Simulation summary

Q: What does DFT-r2SCAN give for Se on Si's site at the 30° Shockley partial in Si (space group Fd-3m) (Burgers vector 1/6⟨112⟩, line along ⟨110⟩, glide plane (111), core structure: glide set, with its core atoms paired along the line, one defect per 15.4 Å of line) (remark: not checked against measurements)?
A: The (+1/0) transition level above the bulk valence band maximum for the defect at the dislocation core is 0.27 eV, the bulk defect level (+2/+1) above E_v is 0.23 eV and the bulk defect level (+1/0) above E_v is 0.58 eV.

Task: estimate the HSE06 on r2SCAN geometries result for interstitial Li at the As core of the 90° Shockley partial in BAs (space group F-43m) (Burgers vector 1/6⟨112⟩, line along ⟨110⟩, glide plane (111), core structure: glide set, with the double-period reconstruction, one defect per 13.5 Å of line) (remark: not checked against measurements; includes the potential of a charged line, which depends on the cell; an electronic state is unsure).
Answer: (+1/-2) transition level above the bulk valence band maximum for the defect at the dislocation core 0.48 eV

Q: What does DFT-r2SCAN give for Mn on In's site at the P core of the 90° Shockley partial in InP (space group F-43m) (Burgers vector 1/6⟨112⟩, line along ⟨110⟩, glide plane (111), core structure: glide set, with the double-period reconstruction, one defect per 16.7 Å of line) (remark: not checked against measurements)?
A: The bulk defect level (0/-1) above E_v is 0.17 eV.

Q: What does DFT-r2SCAN give for Fe on Zn's site at the Se core of the 30° Shockley partial in ZnSe (space group F-43m) (Burgers vector 1/6⟨112⟩, line along ⟨110⟩, glide plane (111), lowest core structure found, one defect per 16.0 Å of line) (remark: not checked against measurements)?
A: The (+1/0) transition level above the bulk valence band maximum for the defect at the dislocation core is 1.09 eV and the bulk defect level (+1/0) above E_v is 0.43 eV.

Task: estimate the HSE06 on r2SCAN geometries result for Ni on Si's site at the C core of the Lomer edge dislocation in SiC (space group F-43m) (Burgers vector 1/2⟨110⟩, line along ⟨110⟩, glide plane (001), core structure: 5/7 ring, one defect per 12.3 Å of line) (remark: not checked against measurements; the crystal between the cell's cores is strongly sheared).
Answer: bulk defect level (0/-1) above E_v 0.92 eV

Q: What does DFT-r2SCAN give for interstitial H at the perfect basal screw dislocation in GaN (space group P63mc) (Burgers vector 1/3⟨11-20⟩, line along ⟨11-20⟩, core structure: shuffle set, in the middle of a six-membered ring, one defect per 12.7 Å of line) (remark: not checked against measurements)?
A: The (+1/0) transition level above the bulk valence band maximum for the defect at the dislocation core is 1.87 eV, the (0/-1) transition level above the bulk valence band maximum for the defect at the dislocation core is 1.98 eV and the bulk defect level (+1/-1) above E_v is 2.23 eV.

Task: estimate the DFT-r2SCAN result for undissociated screw dislocation with interstitial Cu at its core, in AsGa (space group F-43m) (Burgers vector 1/2⟨110⟩, line along ⟨110⟩, core structure: glide set, reconstructed with a double period, one defect per 16.0 Å of line) (remark: not checked against measurements).
Answer: (+1/0) transition level above the bulk valence band maximum for the defect at the dislocation core 0.49 eV and (0/-1) transition level above the bulk valence band maximum for the defect at the dislocation core 0.56 eV

Q: What does DFT-r2SCAN give for the O vacancy at the threading mixed (a+c) dislocation in ZnO (space group P63mc) (Burgers vector 1/3⟨11-23⟩, line along [0001], glide plane (1-100), lowest core structure found, one defect per 10.4 Å of line) (remark: not checked against measurements)?
A: The bulk defect level (+2/0) above E_v is 0.70 eV.

Q: What does DFT-r2SCAN give for O on C's site at the 30° Shockley partial in C (space group Fd-3m) (Burgers vector 1/6⟨112⟩, line along ⟨110⟩, glide plane (111), core structure: glide set, with its core atoms paired along the line, one defect per 10.1 Å of line) (remark: not checked against measurements)?
A: The (+1/0) transition level above the bulk valence band maximum for the defect at the dislocation core is 1.24 eV, the (0/-1) transition level above the bulk valence band maximum for the defect at the dislocation core is 2.93 eV, the bulk defect level (+1/0) above E_v is 1.48 eV and the bulk defect level (0/-1) above E_v is 3.55 eV.

Task: estimate the DFT-r2SCAN result for S on P's site at the P core of the Lomer edge dislocation in GaP (space group F-43m) (Burgers vector 1/2⟨110⟩, line along ⟨110⟩, glide plane (001), core structure: 5/7 ring, one defect per 15.4 Å of line) (remark: not checked against measurements; includes the potential of a charged line, which depends on the cell; the crystal between the cell's cores is strongly sheared).
Answer: (+1/-1) transition level above the bulk valence band maximum for the defect at the dislocation core 1.03 eV

Task: estimate the DFT-r2SCAN result for substitutional Fe on the Al site at the Sb-core 30° Shockley partial in AlSb (space group F-43m) (Burgers vector 1/6⟨112⟩, line along ⟨110⟩, glide plane (111), core structure: glide set, with its core atoms paired along the line, one defect per 17.5 Å of line) (remark: not checked against measurements; includes the potential of a charged line, which depends on the cell).
Answer: (0/-1) transition level above the bulk valence band maximum for the defect at the dislocation core 0.24 eV